r²SCAN+rVV10, harmonic gives SrIn2I8 in C2/m a lowest optical phonon at Γ (negative if imaginary) by r2SCAN of 22 cm⁻¹, a highest phonon at Γ without the LO shift by r2SCAN of 197 cm⁻¹, a lowest phonon among the waves that double the cell (negative if imaginary) by r2SCAN of 12 cm⁻¹, a most imaginary phonon (negative, or 0 if there is none) by r2SCAN of 0 cm⁻¹, a top of the phonon spectrum by r2SCAN of 207 cm⁻¹ and a mean phonon frequency by r2SCAN of 82 cm⁻¹.
hybrid DFT (HSE06) gives Y11AgNb3ReO28 in P1 a computed band gap with spin-orbit coupling of 1.94 eV, a density of 5.72 g/cm³ and an energy above competing phases of 34 meV/atom.
r²SCAN+rVV10 predicts that Zn3SbTe2 in Cc has a computed band gap of 0.00 eV.
DFT (r2SCAN) predicts that Ba3Al2P4 in Pnma has an energy of formation of -1.18 eV per atom.
DFT (r2SCAN) gives tetragonal Cu1 Ga1 Pt2 in I4/mmm a density of 15.61 g/cm³, an energy above competing phases of -29 meV/atom, a cohesive energy of 5.03 eV/atom and a states at Fermi level of 0.24 per eV per atom.
the study of adsorption in HSE06 (starting from r²SCAN+rVV10's structures) predicts that the (010) surface of orthorhombic Ni1 P2 Pt1 Se1 Si1 in Pca21 (slab: large) has an adsorption energy of CO by HSE06 of -1.27 eV.
r²SCAN+rVV10 predicts that Na4Pt5H2 in P4/mnc has a shear modulus of 27 GPa and a Young's modulus of 73 GPa.
HSEsol predicts that orthorhombic Mg1 O4 Si1 Zn1 in Pnma has a computed band gap of 5.25 eV.
hybrid DFT (HSE06) predicts that NaY12Zr2MoO24 in R-3 has a computed band gap of 3.21 eV.
DFT (r2SCAN) predicts that the (12-32) surface of rhombohedral Au15 Pd2 Sr2 in R-3m has a surface energy of 0.93 J/m².
DFT (r2SCAN) gives tetragonal Cd3 Ru2 Ti2 V3 in P4/mmm a shear modulus of 47 GPa and a Young's modulus of 125 GPa.
DFT (r2SCAN) gives hexagonal Ir3 Os3 Re1 in P63/m (element: H) a mean binding energy of H in the voids of -0.59 eV and a swelling on filling with H of 29.8 %.